[DFT-HSE06] orthorhombic ZnFeRhO4 (#74): formation energy = -1.44 eV/atom
[DFT-r2SCAN] rhombohedral TaNb2C2 (#166): formation energy = -0.65 eV/atom
[DFT-r2SCAN] hexagonal ScNi6Ge4 (#187): formation energy = -0.44 eV/atom
[DFT-PBEsol] orthorhombic Sc2Mg (#63): formation energy = -0.03 eV/atom
[DFT-r2SCAN] cubic Sc4Ni3Ir (#229): formation energy = -0.64 eV/atom
[r2SCAN+rVV10] tetragonal BaMgGe (#129): formation energy = -0.66 eV/atom
[DFT-r2SCAN] orthorhombic Y2ScIn (#63): formation energy = -0.35 eV/atom
[DFT-r2SCAN] monoclinic Ti5WC6 (#12): formation energy = -0.87 eV/atom
[DFT-r2SCAN] alpha-Cu2As2O7: formation energy = -1.11 eV/atom
[DFT-HSE06] LiNiVO4 (Imma): formation energy = -2.19 eV/atom
[DFT-r2SCAN] tetragonal PtO (#131): formation energy = -0.40 eV/atom; vs measured: formation enthalpy -71.2 kJ/mol, or -0.369 eV/atom (298 K)
[DFT-r2SCAN] hexagonal Mo2GaB (#194): formation energy = -0.26 eV/atom